Simulation summary

* CaLa2ZrO6(10-10) (R-3, #148), film thickness 6.9 Å: HSE06 CBM depth below vacuum 1.65 eV
* CdGeBr4 (C2/m): HSE06 electron band mass 0.46 mₑ
* Co4PtNi(11-20) (P6/mmm, #191), film thickness 4.0 Å: HSE06 (remark: doubtful: the cells may be in different spin or electronic states, so their differences needn't come from the stated change) vacuum work function 4.48 eV
* RbAsO2 (Pbcm), neutral Li interstitial, 32-atom cell: r²SCAN maximum host-atom displacement 0.454 Å
* MgHgZn4Te6 (P3m1, #156), gold on the magnesium site (Au_Mg), 1/4 substitution: LDA (remark: doubtful) total spin magnetic moment of the cell 0.005 Bohr magnetons, largest on-site spin moment 0.000 Bohr magnetons
* Mg15Sb (P-6m2, #187), copper on the magnesium site (Cu_Mg) (site 2 of 5), 1/45 substitution: HSE06 (remark: doubtful: it includes the strain energy of another functional's geometry) energy of substitution 0.15 eV
* CaCu2As2 (P4/nmm, #129): r²SCAN N(E) within ~0.2 eV of EF 0.277 states/eV per atom
* MnSn2SbO8 (Cmmm, #65), neutral antimony antisite on the tin site (Sb_Sn), supercell size: 24 atoms, reference: pure elements: PBEsol E_form 1.23 eV
* TiSi4C5 (I-4, #82), neutral vacant titanium site (Va_Ti), supercell size: 40 atoms, reference: pure elements: HSE06 E_form 7.40 eV
* Li3LaAs2(10-10) (P-3m1, #164), film thickness 11.2 Å: HSE12s CBM depth below vacuum 3.50 eV
* InAlGa6Sb8 (Fmm2, #42), widely separated impurity pair: TPSSh (remark: doubtful: it includes the strain energy of another functional's geometry) pair interaction energy E_int (negative values indicate attraction) -0.001 eV
* InBiS2 (C2/m, #12): r²SCAN N(E) within ~0.2 eV of EF 0.139 states/eV per atom
* Y3Ir7B2 (C2/m, #12), neutral vacant yttrium site (Va_Y) (20-fold site), supercell size: 36 atoms, reference: pure elements: HSE06 (remark: doubtful: it includes the strain energy of another functional's geometry) E_form 4.89 eV
* Bi3Sb3S2Te7 (P1, #1): PET-OMat-S+D3(BJ) (machine-learned potential) (remark: doubtful) lowest zone-center optical phonon frequency (negative if imaginary) 35.21 cm^-1
* ZnHfN2 (P3m1), (11-20) surface, 9.7 Å film: r²SCAN+rVV10 calculated minimum direct band gap 2.487 eV
* WIr2In (P4/mmm): SevenNet-0 (machine-learned potential) second-order elastic constant C11 269.3 GPa, second-order elastic constant C12 196.5 GPa, second-order elastic constant C13 134.3 GPa, second-order elastic constant C33 190.9 GPa, second-order elastic constant C44 -18.26 GPa
* NiRe2O8 (P-3m1), sheet, 2 layers: HISS (remark: doubtful) electron band mass 2.56 mₑ
* CsTl2NbTeSe3 (Cm, #8): PBEsol (remark: doubtful) electron band mass 0.59 mₑ
* K5H3F2(110) (C2/m, #12), film thickness 14.6 Å: PBEsol ionization potential 3.45 eV
* NiAs-type BaO(11-20) (P6_3/mmc, #194), film thickness 7.5 Å: r²SCAN CBM depth below vacuum 0.50 eV [experiment: BaO (Fm-3m): electron affinity 0.6 eV (approximate, oxide cathode, photoemission and absorption thresholds)]
* Cd6SSe4Te(100) (C2, #5), film thickness 19.4 Å: SCAN+rVV10 ionization potential 5.87 eV
* Bi2Sb2S3Te3, neutral vacant sulfur site (Va_S) (next to 1 Bi and 2 Sb) in a sheet, cell size N_atoms = 20: LDA ionization potential 5.04 eV
* NaCaYF6 (P3, #143), neutral vacant fluorine site (Va_F) (next to 1 Ca, 8 F, 1 Na and 2 Y), cell size N_atoms = 27: MGGAC total spin magnetic moment of the cell 1.008 Bohr magnetons, largest on-site spin moment 0.161 Bohr magnetons
* Nb2W2S7Te (P3m1, #156): r²SCAN+D3(BJ) ΔEf -0.99 eV atom⁻¹
* Pd2NiAu (R-3m), (11-20) surface, 6.9 Å film: SevenNet-0 (machine-learned potential) surface energy per unit area 1.34 J/m²
* Y4AgIn (P4/mmm, #123), palladium on the silver site (Pd_Ag), 1/4 substitution: PET-OMat-S (machine-learned potential) energy of substitution -0.91 eV
* SrInAlGe2(11-20) (P3m1, #156), film thickness 6.5 Å: HSE06 CBM depth below vacuum 3.86 eV
* η-AuSn4 (Ccce), (010) surface, 5.9 Å film: PBEsol surface energy per unit area 0.41 J/m²
* Hf3Zr2S5Se5 (Cm, #8), sheet, 1L: rev-vdW-DF2 CBM depth below vacuum 5.31 eV
* scheelite ZrGeO4, selenium on the germanium site (Se_Ge), 1/4 substitution: N12 energy of substitution 4.62 eV
* RuCuAl2(110) (Fm-3m, #225), film thickness 6.3 Å: MACE-MPA-0 (machine-learned potential) surface energy per unit area 1.41 J/m²
* La3W2N6 (I4/mmm, #139), neutral interstitial lanthanum (La_i), cell size N_atoms = 33: HISS N(E) within ~0.4 eV of EF 0.248 states/eV per atom